{"compound": "amorphous InGaZnO4", "system": "O atom (bonded to 3 In and 1 Zn; 3.02 Å from the defect) at interstitial H (charge +1; as a hydroxyl; nearest metals Zn at 2.3 Å, Ga at 2.4 Å, Zn at 2.8 Å, In at 3.0 Å and Ga at 3.1 Å)", "method": "LAK on r2SCAN geometries", "remark": "such values missed their lab check; a learned potential made the glass; the structure isn't a minimum in HSE06; includes a lasting rearrangement of the glass", "¹⁷O NMR quadrupolar coupling parameter C_Q [MHz]": -2.20}
{"compound": "amorphous SiO2 with a surface OH density of 4.1 nm⁻²", "system": "band of the bend of OH bonded to Si (mixed with the Si-O stretch of OH bonded to Si; motion of the slab's own bonds; the 4th highest in wavenumber of 4 such; one mode per cell) at the reacting site before the step O-H* + SiMe3(NMe2) → O-SiMe2(NMe2)* + CH4, 1.5 nm² cell", "method": "rev-vdW-DF2", "remark": "not checked against measurements; one small patch, and a learned potential made the glass; less sure, as it couples to atoms that were held", "out-of-plane IR intensity per cell [km/mol]": 15}
{"compound": "Si(100)-(2×1) with two F atoms per dimer, one at each end", "system": "O atom (in C5H13AlO; bonded to C and Al, and to Si of the surface) of reacted AlMe2(OiPr) (turned into C5H13AlFO (with F from the slab, on Si)), coverage 0.85 per nm²", "method": "r2SCAN ΔSCF on r2SCAN+rVV10 geometries", "remark": "its lab check passed, but had no case like this; other products may be lower", "E_B(O 1s) (adsorbate-free surface E_vac = 0, calibrated to one experimental line) [eV]": 538.66}
{"compound": "gaseous CH2SiH3", "system": "name: silylmethyl radical", "method": "PBE0-D3(BJ)//ωB97X-D3(BJ)", "remark": "not checked against measurements", "vertical ionization potential [eV]": 9.43, "adiabatic IE with rearrangement upon ionization [eV]": 6.98, "VEA [eV]": 0.59, "vertical detachment energy (VDE) of the anion [eV]": 1.17}
{"compound": "a-Si3N4 surface bearing 4.3 NH2 groups and 4.3 NH groups per nm²", "system": "reaction N-H* + MoO2Br2 → N-MoO2Br* + HBr at a full inhibitor layer of acetylacetone (enol) (bound by Hacac + NH2* → C5H7O2* + NH3; 3.4 per nm²), 1.16 nm² cell", "method": "r2SCAN+rVV10", "remark": "not checked against measurements; its edge-sharing tetrahedra may be unusually reactive; one patch of a glass that a learned potential made; other bonds change too; the separated products may be too high; the slab has a lower form", "reaction energy from the separated reactants to the separated products [eV]": 0.86}
{"compound": "pristine TiN(100)", "system": "reaction TiCl4 → TiCl3* + Cl* at a full inhibitor layer of bis(dimethylamino)dimethylsilane (bound by SiMe2(NMe2)2 → SiC4H12N* + C2H6N*; 1.1 per nm²), 1.78 nm² cell, gas at 10 Pa", "method": "transition-state theory on optB88-vdW//r2SCAN+rVV10", "remark": "not checked against measurements; with estimated vibrations", "Arrhenius activation energy E_a with the adsorbed state as initial state, T = 250 °C [eV]": 0.31, "common logarithm of the forward reaction rate coefficient (per second, from the adsorbed state) at 250 °C": 10.1, "decadic logarithm of the reverse reaction rate constant, k in s⁻¹, at 250 °C": 8.3, "log10 of the gross forward rate per site in s⁻¹ at 250 °C, not corrected for the reverse reaction": 4.2}
{"compound": "wurtzite GaN", "space_group": "P63mc, No. 186", "system": "O at an interstitial site (O_i), net spin 1 μB at charge -1 and 0 μB at charge -2, in a metastable form at charge -2", "method": "HSE06", "remark": "one charge is never the lowest (negative U); such barriers missed their lab check, and real ones can be far lower", "classical barrier to electron trapping by the defect in charge state -1, from configuration-coordinate curves [eV]": 0.10, "Marcus barrier for conduction-band electron capture by the -1 charge state [eV]": 0.08, "activation barrier for capture of a hole at charge -2, Marcus model [eV]": 0.32}
{"compound": "a-HfO2 (6.7 OH/nm²)", "system": "reaction C4H10N* + H* → BuNH2 at a full inhibitor layer of butylamine (bound by BuNH2 + OH* → C4H10N* + H2O; 4.2 per nm²), 1.19 nm² cell", "method": "optB88-vdW//r2SCAN+rVV10", "remark": "r2SCAN+rVV10 missed its lab check on layers' densities and losses; one patch of a glass that a learned potential made", "activation barrier [eV]": 0.70, "reaction energy to the adsorbed products [eV]": 0.10, "reaction energy ΔE, products fully separated [eV]": 1.15, "by-product desorption energy [eV]": 1.05}
{"compound": "N-vacancy defect near the interface between Si2N2O and Si(001)", "system": "0.4 Å into the Si from interface 2, at a site bonded to 3 Si", "method": "r2SCAN", "remark": "one site in one model; one charge is only metastable; the carrier is trapped on other atoms nearby; the same calculation in HSE06 missed its lab check", "trap energy E_T − E_V for the +2/+1 transition, referenced to the Si valence band [eV]": -0.54}
{"compound": "elementary step *MoO((CH3)3CN) → *MoO + *(CH3)3CN on the (111) surface of molybdenum", "method": "r2SCAN+rVV10//rev-vdW-DF2", "remark": "the same calculation in rev-vdW-DF2 missed its lab check", "forward barrier E_a,fwd, referenced to the adsorbed reactant [eV]": 1.31}
{"compound": "aqueous [Zn(C4H5NO4)(H2O)3]", "system": "octahedral, singlet, ligand bound by 1 amine N and 2 carboxyl O; ligand, in any protonation state: iminodiacetate", "method": "B3LYP-D4/C-PCM with no outer waters", "maximum harmonic frequency ω_max [cm-1]": 3829}
{"compound": "step with initial state CH* and final state C* + H* on Rh (211)", "method": "RPBE//rev-vdW-DF2", "remark": "not checked against measurements", "reaction energy for separately adsorbed reactants and products [eV]": -0.11}
{"compound": "Pt (111), bare", "system": "MoCl5 adsorbed on a full inhibitor layer of acetylacetone (enol) (bound by Hacac → C5H7O2* + ½ H2; 2.4 per nm²), 1.67 nm² cell", "method": "rev-vdW-DF2//r2SCAN+rVV10", "remark": "not checked against measurements", "energy change on adsorption of the intact molecule (negative if bound) [eV]": -0.68}
{"compound": "t-Hf0.5Zr0.5O2 (101) slab in vacuum (P42/nmc, 5 cation layers)", "system": "indexed on a 3.6 × 3.6 × 5.2 Å cell, Hf and Zr in alternate planes, with 2 × (O replaced by NH) on each face per 45 Å² cell", "method": "r2SCAN+rVV10", "remark": "not checked against measurements", "tensile surface stress along the 7.16 Å in-plane lattice vector (compression negative) [N/m]": 5.48, "surface stress σ_s perpendicular to the 7.16 Å cell vector (negative if compressive) [N/m]": 4.93, "magnitude of the surface stress f_xy (x along the 7.16 Å cell edge) [N/m]": 0.01}
{"compound": "amorphous Al2O3 with 7.2 OH per nm²", "system": "reaction C2H5O* + H2O → EtOH + OH* at a full inhibitor layer of ethanol (bound by EtOH + OH* → C2H5O* + H2O; 5.4 per nm²), 1.11 nm² cell", "method": "HSE06-D3(BJ)//r2SCAN+rVV10", "remark": "r2SCAN+rVV10 missed its lab check on layers' densities and losses; one patch of a glass that a learned potential made; the reference surface relaxed to a lower form; the slab has a lower form", "E_a from the adsorbed state [eV]": 0.84, "transition-state energy referenced to the reactants at infinite separation [eV]": 0.11, "reaction energy from the separated reactants to the adsorbed products [eV]": -0.05, "reaction energy from the separated reactants to the separated products [eV]": 0.19, "by-product desorption energy [eV]": 0.24}
{"compound": "Cu (111), bare", "system": "RuO4 adsorbed on a full inhibitor layer of hexafluoroacetylacetone (enol) (bound by Hhfac → C5HO2F6* + ½ H2; 2.7 per nm²), 1.48 nm² cell, gas at 10 Pa", "method": "transition-state theory on rev-vdW-DF2//r2SCAN+rVV10", "remark": "not checked against measurements; the inhibitors move aside, over an unknown barrier; with estimated vibrations", "log10 of the fractional coverage of physisorbed or chemisorbed intact molecules in equilibrium with the gas at 250 °C, not counting reactions": 0.0}